Computed values

1. Al2PSb (R3m, rhombohedral): DFT (PBEsol) theoretical lowest direct bandgap 0.506 eV